{"compound": "Cu(dmap)2* to Cu(CH3N(CH3)CH2C(CH3)O)(dmap)* + H* step on Al-terminated θ-CuAl2(001) at a C2H5 precoverage of 5.5 per nm²", "system": "1.83 nm² cell, dmap: 1-dimethylamino-2-propoxide", "method": "optB88-vdW//rev-vdW-DF2", "remark": "the same calculation in rev-vdW-DF2 missed its lab check on clean surfaces' barriers; the surface itself rearranges; the layer rearranges into a higher form than its reference, and a lower one may exist", "E_TS relative to the gas-phase reactant [eV]": 0.93}
{"compound": "reaction (CH3)3CNH2* → CH3C(CH2)(CH3)NH2* + H* on Ru(0001) precovered with 1.3 DMPD per nm²", "system": "1.59 nm² cell, dmpd: 2,4-dimethylpentadienyl", "method": "RPBE//rev-vdW-DF2", "remark": "any barrier to entering the layer is left out", "E_TS relative to the gas-phase reactant [eV]": 0.92}
{"compound": "the reaction Ni(tmeda)Cl2* → Ni(tmeda)Cl* + Cl* on Ni/Si-terminated NiSi(111) precovered with 2.6 Si per nm²", "system": "1.54 nm² cell, tmeda: tetramethylethylenediamine", "method": "optB88-vdW//rev-vdW-DF2", "remark": "the same calculation in rev-vdW-DF2 missed its lab check on clean surfaces' barriers; the surface itself rearranges; further bonds break past the saddle", "E_TS relative to the gas-phase reactant [eV]": -1.85}
{"compound": "the reaction HCHO* → CH2* + O* on Ir(111) precovered with 2.5 Me-amd per nm²", "system": "1.61 nm² cell, Me-amd: N,N'-dimethylacetamidinate", "method": "optB88-vdW//rev-vdW-DF2", "remark": "the same calculation in rev-vdW-DF2 missed its lab check on clean surfaces' barriers; any barrier to entering the layer is left out", "E_TS relative to the gas-phase reactant [eV]": -0.04}
{"compound": "elementary step TaCl5* → TaCl4* + Cl* on the Cl-precovered (7.2 per nm²) Al-terminated Al3Ta(110) surface", "system": "in-plane cell area 1.4 nm²", "method": "r2SCAN+rVV10//rev-vdW-DF2", "remark": "the same calculation in rev-vdW-DF2 missed its lab check on clean surfaces' barriers; the barrier may be far too high, as the path may not begin at the reactant's lowest pose; the surface itself rearranges; counts from the reactant's rearranged layer; may include a further rebuilding of the surface; DFT didn't follow the whole path", "E_TS relative to the gas-phase reactant [eV]": 0.58}
{"compound": "N2H4* decomposition to NH2NH* + H* over Rh(111) in the presence of coadsorbed ethylcyclopentadienyl (EtCp) at 1.9 nm⁻²", "system": "in-plane cell area 1.57 nm²", "method": "rev-vdW-DF2", "remark": "this method missed its lab check on clean surfaces' barriers; any barrier to entering the layer is left out", "E_TS relative to the gas-phase reactant [eV]": -0.30}
{"compound": "HCHO* dissociation to CH2* + O* on O/Mo(110) with an initial coverage of 10.7 O atoms/nm²", "system": "in-plane cell area 1.12 nm²", "method": "RPBE//rev-vdW-DF2", "remark": "the layer has a lower arrangement that the search missed; any barrier to entering the layer is left out", "E_TS relative to the gas-phase reactant [eV]": -0.16}
{"compound": "the reaction Si2H6* → SiH3SiH2* + H* on Si-terminated tetragonal WSi2(112) precovered with 16.9 F per nm²", "system": "1.24 nm² cell", "method": "RPBE//rev-vdW-DF2", "remark": "the layer has a lower arrangement that the search missed; the surface itself rearranges; counts from the reactant's rearranged layer; the top may be too high, as its layer is in a higher form than the reactant's; may include a further rebuilding of the surface", "E_TS relative to the gas-phase reactant [eV]": 2.38}
{"compound": "SiBr3CH3* → SiBr3* + CH3* on the Sc/Si-terminated ScSi(010) surface (lattice parameters c < a < b)", "method": "RPBE//rev-vdW-DF2", "remark": "it probably has a faster way to split; only an estimate, as no saddle converged; a reactant or product has no intact minimum", "E_TS relative to the gas-phase reactant [eV]": -0.83}
{"compound": "Si2Cl6* dissociation to 2 SiCl3* on the Si termination of TaSi2(10-12), precovered with 11.8 Si per nm²", "system": "in-plane cell area 1.53 nm²", "method": "RPBE//rev-vdW-DF2", "E_TS relative to the gas-phase reactant [eV]": 2.86, "ΔE_TS relative to the clean surface (gas-phase reference for both) [eV]": 1.19}
{"compound": "the reaction Pt(CH3)3(Cp)* → Pt(cyclo[CCHCHCHCH])(CH3)3* + H* on Si-terminated PtSi(011) (axes b < a < c) precovered with 2.5 H per nm²", "system": "1.58 nm² cell", "method": "r2SCAN+rVV10//rev-vdW-DF2", "remark": "the same calculation in rev-vdW-DF2 missed its lab check on clean surfaces' barriers; any barrier to entering the layer is left out", "E_TS relative to the gas-phase reactant [eV]": -0.43}
{"compound": "RuCl4* dissociation to RuCl3* + Cl* on the (100) face of Al-terminated RuAl carrying 2.8 CH3CH(CH2)CH3 per nm²", "system": "in-plane cell area 1.07 nm²", "method": "RPBE//rev-vdW-DF2", "E_TS relative to the gas-phase reactant [eV]": -2.86, "ΔE_TS relative to the clean surface (gas-phase reference for both) [eV]": 2.17}
{"compound": "the reaction HCN* → CH* + N* on Si-terminated NbSi2(10-12) precovered with 2.0 N per nm²", "system": "1.53 nm² cell", "method": "RPBE//rev-vdW-DF2", "remark": "the surface itself rearranges; the search may have missed a lower arrangement of the layer; any barrier to entering the layer is left out", "E_TS relative to the gas-phase reactant [eV]": -0.23}
{"compound": "the reaction SiCl4* → SiCl3* + Cl* on Si-terminated MnP-type RhSi(011) (axes b < a < c) precovered with 3.8 CH2CHCH2 per nm²", "system": "1.58 nm² cell", "method": "r2SCAN+rVV10//rev-vdW-DF2", "remark": "the same calculation in rev-vdW-DF2 missed its lab check on clean surfaces' barriers; counts from the reactant's rearranged layer; the top may be too high, as its layer is in a higher form than the reactant's; the barrier may be too low, as DFT didn't follow the whole path", "E_TS relative to the gas-phase reactant [eV]": 1.61}
{"compound": "Al(CH3)2Cl* dissociation into Al(CH3)2* and Cl* on Al-terminated Al3Ti(110) with 15.0 preadsorbed F atoms per nm²", "system": "in-plane cell area 1.4 nm²", "method": "r2SCAN+rVV10//rev-vdW-DF2", "remark": "the same calculation in rev-vdW-DF2 missed its lab check on clean surfaces' barriers; the layer has a lower arrangement that the search missed; the surface itself rearranges; the layer rearranges into a higher form than its reference, and a lower one may exist; may include a further rebuilding of the surface; any barrier to entering the layer is left out; only an estimate, as no saddle converged", "E_TS relative to the gas-phase reactant [eV]": -1.15}
{"compound": "the reaction Si3H8* → SiH3SiH2* + SiH3* on Si-terminated C54-TiSi2(111) precovered with 15.4 F per nm²", "system": "1.36 nm² cell", "method": "r2SCAN+rVV10//rev-vdW-DF2", "remark": "the same calculation in rev-vdW-DF2 missed its lab check on clean surfaces' barriers; the layer has a lower arrangement that the search missed; the surface itself rearranges; counts from the reactant's rearranged layer; the top may be too high, as its layer is in a higher form than the reactant's; may include a further rebuilding of the surface; only an estimate, as no saddle converged", "E_TS relative to the gas-phase reactant [eV]": 2.40}
{"compound": "splitting of adsorbed SiHCl3 into adsorbed SiCl3 and one hydrogen adatom on Si-terminated CoSi2(111) with silicon predeposited at an areal density of 16.1 atoms/nm²", "system": "in-plane cell area 1.12 nm²", "method": "RPBE//rev-vdW-DF2", "E_TS relative to the gas-phase reactant [eV]": 1.06, "ΔE_TS relative to the clean surface (gas-phase reference for both) [eV]": 0.11}
{"compound": "SiHCl3* dissociation to SiHCl2* + Cl* on the (111) face of Si-terminated NiSi2 carrying 7.8 CO per nm²", "system": "in-plane cell area 1.15 nm²", "method": "r2SCAN+rVV10//rev-vdW-DF2", "remark": "the same calculation in rev-vdW-DF2 missed its lab check on clean surfaces' barriers; the layer has a lower arrangement that the search missed; the surface itself rearranges; counts from the reactant's rearranged layer; the top may be too high, as its layer is in a higher form than the reactant's; the layer is metastable; the barrier may be too low, as DFT didn't follow the whole path", "E_TS relative to the gas-phase reactant [eV]": 1.60}
{"compound": "formation of Al(CH3)2* and Cl* from Al(CH3)2Cl* on the Al/Co-terminated CoAl(110) slab with PF3 preadsorbed at a surface density of 3.3 nm⁻²", "system": "in-plane cell area 0.91 nm²", "method": "RPBE//rev-vdW-DF2", "remark": "the saddle is mainly another motion than the bond's breaking; the top lies below the separated reactants or products", "E_TS relative to the gas-phase reactant [eV]": 0.42}
{"compound": "SiH2I2* → SiH2I* + I* on Cl-precovered Co/Si-terminated CoSi(100) (8.5 Cl/nm²)", "system": "in-plane cell area 1.17 nm²", "method": "r2SCAN+rVV10//rev-vdW-DF2", "remark": "the same calculation in rev-vdW-DF2 missed its lab check on clean surfaces' barriers; the saddle has no imaginary mode on a rigid slab; the surface itself rearranges; the layer rearranges into a higher form than its reference, and a lower one may exist; the barrier may be too low, as DFT didn't follow the whole path; the slab's lower magnetic state isn't used", "E_TS relative to the gas-phase reactant [eV]": 1.99}
{"compound": "the reaction Al(C2H5)3* → Al(C2H5)2* + C2H5* on Al/Ir-terminated IrAl(110) precovered with 3.9 C2H5 per nm²", "system": "1.02 nm² cell", "method": "rev-vdW-DF2", "remark": "this method missed its lab check on clean surfaces' barriers", "E_TS relative to the gas-phase reactant [eV]": -0.86}
{"compound": "formation of Rh(CH2CHCH)(CO)2* and H* from Rh(CH2CHCH2)(CO)2* on the Al/Rh-terminated RhAl(110) slab with CH3CH(CH2)CH3 preadsorbed at a surface density of 2.0 nm⁻²", "system": "in-plane cell area 1.01 nm²", "method": "RPBE//rev-vdW-DF2", "remark": "the barrier may be too high, as the path starts above the reactants' lowest state", "E_TS relative to the gas-phase reactant [eV]": 0.12, "ΔE_TS relative to the clean surface (gas-phase reference for both) [eV]": 0.25}
{"compound": "splitting of surface-bound SiH3CH3 into adsorbed SiH2CH3 and one hydrogen adatom on the silicon-terminated (112) face of tetragonal MoSi2 precovered with 12.1 oxygen atoms per square nanometer", "system": "in-plane cell area 1.24 nm²", "method": "r2SCAN+rVV10//rev-vdW-DF2", "remark": "the same calculation in rev-vdW-DF2 missed its lab check on clean surfaces' barriers; the layer has a lower arrangement that the search missed; the surface itself rearranges; may include a further rebuilding of the surface", "E_TS relative to the gas-phase reactant [eV]": 0.90}
{"compound": "SiH3CH3* → SiH2CH3* + H* on Si-terminated IrSi(011) (b < a < c) with 5.1 F nm⁻² preadsorbed", "system": "in-plane cell area 1.57 nm²", "method": "optB88-vdW//rev-vdW-DF2", "remark": "the same calculation in rev-vdW-DF2 missed its lab check on clean surfaces' barriers; any barrier to entering the layer is left out", "E_TS relative to the gas-phase reactant [eV]": -0.67}